DFT results

* CaV2O4 (No. 14), double counting: following, bands: pbesol, kelvin: 600: PBEsol+DMFT at 600 K, paramagnetic paramagnetic DMFT band gap 0.8 eV, maximum single-axis long-lived local moment of the paramagnetic phase from DMFT 1.90 Bohr magnetons, largest DMFT instantaneous on-site magnetic moment (z component) 2.15 Bohr magnetons [measured: CaV2O4 (calcium ferrite type, Pnma): optical gap = 0.07 eV (polycrystal, optical conductivity)]
* CdSc2O4 (No. 227): r2SCAN meta-GGA r2SCAN high-frequency relative permittivity 4.20
* LiScNiSi (F-43m): r2SCAN meta-GGA formation enthalpy -0.66 eV per atom
* Ti5Ge3 (No. 140): r2SCAN meta-GGA largest atom-resolved magnetic moment 0.35 Bohr magnetons, saturation magnetisation μ_0M_s 0.00 T, magnitude of the spin polarisation P at the Fermi energy 0.00 %, E(lowest non-FM order) − E(FM) -13 meV per magnetic atom